rev-vdW-DF2 run on WMo3Se8 (No. 187) finished: volume = 20.5 Å³/atom
r²SCAN run on Sc2AlH2 (No. 139) finished: formation energy = -0.65 eV/atom
r2SCAN with the RPA's correction run on Ta4C2N (R-3m), neutral Ta vacancy finished: energy of a vacancy of the least electronegative element with the RPA's correction = 1.91 eV
r2SCAN+rVV10 run on Tl2CN2(01-1) surface (No. 2) finished: ionization potential = 4.68 eV
HSE06 run on AgCu7Sb8F48 (No. 225) finished: calculated band gap = 0.65 eV
HSE06 run on MgZrO3 (No. 148) finished: calculated least direct gap = 6.24 eV, calculated band gap with spin-orbit coupling = 6.22 eV
r²SCAN run on Sc3Se(230) surface (No. 62) finished: work function = 3.15 eV
r²SCAN run on Gd2Ru2In (Immm) finished: formation energy = -0.38 eV/atom
r²SCAN run on TaNb4C5 (No. 166) finished: density = 9.08 g/cm³, energy above competing phases = 14 meV/atom, cohesive energy = 7.82 eV/atom, states at Fermi level = 0.34 per eV per atom
G0W0 from r2SCAN run on Ba3V4O13 (No. 15) finished: calculated excess of the least direct gap over the band gap by G0W0, before the exciton = 0.05 eV
r2SCAN+U, scaled to measurement run on MgCdBr4 (C2/m) finished: energy of Mn²⁺'s emission from r2SCAN+U = 1.90 eV
HSE06 run on Sr8Pd23HfO32 (No. 119) finished: calculated band gap = 0.00 eV
r2SCAN+rVV10 run on Ba2LaInSe5(010) surface (No. 36) finished: surface energy = 0.53 J/m2
r²SCAN run on Ca12Ti11Ge(BO3)24 (No. 2) finished: formation energy = -3.01 eV/atom
r²SCAN run on MoGa2 (No. 70) finished: bulk modulus = 161 GPa
r²SCAN run on W3Re (No. 223) finished: volume = 15.8 Å³/atom
r²SCAN run on K4Be3O5 (No. 15) finished: bulk modulus = 52 GPa
r2SCAN+U run on BaV8O16(011) surface (No. 2) (remark: with the H2O split) finished: adsorption energy of H2O on a metal or metalloid ion = -1.07 eV, adsorption energy of H2O on a metal or metalloid ion less that of NH3 = 0.05 eV
r2SCAN+U run on chrysoberyl (BeAl2O4) finished: density = 3.71 g/cm³, energy above competing phases = -16 meV/atom [experiment: density = 3.7 g/cm³ (chrysoberyl, mineral specific gravity)]
DD-r2SCANH with spin-orbit coupling run on Ca2ZrO4 (No. 61) finished: excess of the least direct gap over the band gap by DD-r2SCANH = 0.11 eV
r²SCAN run on NiAs-type ScTe(10-10) surface finished: work function = 3.72 eV
r²SCAN run on CdZn3Se4(100) surface (No. 215) finished: surface energy = 0.52 J/m2
HSEsol run on Ba8Bi16O47S (No. 8) finished: formation energy = -1.36 eV/atom
r²SCAN run on Ag7Au2 (No. 162) finished: volume = 17.3 Å³/atom